First-principles data

Crystal	Symmetry	Functional	Mean atomic volume [A^3/atom]
monoclinic BaNiC	P2$_1$/m, no. 11	r2SCAN	21.0
trigonal Al$_2$Sn$_3$N$_4$	P$\bar{3}$m1, no. 164	r2SCAN+rVV10	14.5